First-principles data

Calculations on holes in CuAlTe$_{2}$ [Pm] with HSE06+SOC yield a thermoelectric power (TEP) at 900 K with doping of 1e+18 per cubic centimetre of 608 μV/K, a thermoelectric power (TEP) at 900 K with doping of 1e+19 per cubic centimetre of 413 μV/K, a thermoelectric power (TEP) at 900 K with doping of 1e+20 per cubic centimetre of 238 μV/K and a thermoelectric power (TEP) at 900 K with doping of 1e+21 per cubic centimetre of 116 μV/K.
Calculations on Rb2Se2 [P-62m] with HSE06+SOC yield an intrinsic Seebeck coefficient along the a axis at 900 K of -642 μV/K and an undoped c-axis Seebeck coefficient at 900 K of -879 μV/K.
With r²SCAN+SOC, we obtain for holes in hydroxylborite (Mg$_{3}$(BO$_{3}$)(OH)$_{3}$) (remark: The holes are so heavy that they may hop rather than move in bands, which the calculation assumes) a thermoelectric power (TEP) at 300 K with doping of 1e+18 per cubic centimetre of 887 μV/K, a thermoelectric power (TEP) at 300 K with doping of 1e+19 per cubic centimetre of 688 μV/K, a thermoelectric power (TEP) at 300 K with doping of 1e+20 per cubic centimetre of 490 μV/K and a thermoelectric power (TEP) at 300 K with doping of 1e+21 per cubic centimetre of 291 μV/K.
Calculations on electrons in AgAuS [P2$_{1}$/m] with HSE06+SOC yield a thermoelectric power (TEP) at 600 K with doping of 1e+18 per cubic centimetre of -392 μV/K, a thermoelectric power (TEP) at 600 K with doping of 1e+19 per cubic centimetre of -204 μV/K and a thermoelectric power (TEP) at 600 K with doping of 1e+20 per cubic centimetre of -69 μV/K.
With r2SCAN, we obtain for SrCuScSe2S [Cmcm] (at 300 K) a frequency at 50% cumulative lattice thermal conductivity of 56 cm^-1 and a frequency at 90% cumulative lattice thermal conductivity of 156 cm^-1.
With r²SCAN+rVV10 and r²SCAN, we obtain for Ag2InGaTe4 [I-4] an average electronic dielectric constant of 9.82.
With r2SCAN, we obtain for Y6MnSi2S14 [P3] an average volume per atom of 20.8 Å^3/atom.
Calculations on holes in TbCuPb [P6$_{3}$mc] with HSE06 yield a thermoelectric power (TEP) at 300 K with doping of 1e+18 per cubic centimetre of -11 μV/K, a thermoelectric power (TEP) at 300 K with doping of 1e+19 per cubic centimetre of -11 μV/K, a thermoelectric power (TEP) at 300 K with doping of 1e+20 per cubic centimetre of -11 μV/K and a thermoelectric power (TEP) at 300 K with doping of 1e+21 per cubic centimetre of 1 μV/K.
Calculations on Na$_{3}$Li$_{3}$In$_{2}$F$_{12}$ garnet with r2SCAN (remark: without LO-TO splitting) yield a highest Γ-point phonon frequency of 598 cm^-1.
With PBEsol+SOC, we obtain for WN [Cm] a phonon energy ħω below which 50% of the resistivity ρ(77 K) arises of 14 meV.
Calculations on CdZn$_{4}$Te$_{4}$S [Imm2] with HSE06+SOC yield an a-axis electrical conductivity per relaxation time σ/τ of the undoped material at 900 K of 5.2e-05 ×10¹⁸ per Ω m s, an undoped electrical conductivity over relaxation time along the b axis at 900 K of 3.8e-05 ×10¹⁸ per Ω m s and a c-axis electrical conductivity per relaxation time σ/τ of the undoped material at 900 K of 4.5e-05 ×10¹⁸ per Ω m s.
Calculations on holes in Rb$_{2}$SeCl$_{6}$ [Fm-3m] with r²SCAN+SOC yield a thermoelectric power (TEP) at 900 K with doping of 1e+18 per cubic centimetre of 782 μV/K, a thermoelectric power (TEP) at 900 K with doping of 1e+19 per cubic centimetre of 584 μV/K, a thermoelectric power (TEP) at 900 K with doping of 1e+20 per cubic centimetre of 385 μV/K and a thermoelectric power (TEP) at 900 K with doping of 1e+21 per cubic centimetre of 181 μV/K.
Calculations on wurtzite AlP [P6$_{3}$mc] with r2SCAN yield an average volume per atom of 20.6 Å^3/atom.
With r2SCAN, we obtain for Nd$_{2}$O$_{2}$Se [P-3m1] (at 600 K) a median MFP of heat-carrying phonons of 22 nm, a median group velocity v$_{g}$ of the heat carriers of 2.4 km s⁻¹ and a median heat-carrier lifetime of 8.9 ps.
Calculations on stannite Cu$_{2}$CdGeS$_{4}$ with HSE06+SOC yield an intrinsic Seebeck coefficient at 900 K with DOS scattering of -878 μV/K.
With r2SCAN, we obtain for the Y 3d core level of Y2BiO2 [I4/mmm] (reference: yttrium, in space group 194) a core-electron binding energy (CEBE) measured from the Fermi level of 156.98 eV, a core-level shift of 1.18 eV, an initial-state core-level shift of -0.13 eV and a final-state relaxation component of ΔBE of 1.31 eV.